Formula, Case, Method, Remark, Result
amorphous HfO2 surface with an OH density of 6.7 nm⁻², "reaction [C6H6N]* + Hf(OiPr)4 → OiPr* + [C6H6N]Hf(OiPr)3 (Hf(OiPr)4 = tetraisopropoxohafnium) at a full inhibitor layer of aniline (bound by aniline + OH* → C6H6N* + H2O; 4.2 per nm²), surface cell area 1.19 nm²", rev-vdW-DF2//r2SCAN+rVV10, not checked against measurements; one patch of a glass that a learned potential made; the separated products may be too high, E(separated products) − E(separated reactants) 0.67 eV
α-cristobalite SiO2(101) slab terminated with OCH3 at 4.9 groups/nm², "reaction MoOCl4 → MoOCl4* (with its Mo=O added across a bond of the surface's Si, which opens), surface cell area 1.63 nm²", r2SCAN+rVV10, not checked against measurements, adsorbed-product state energy with respect to the isolated reactants 0.84 eV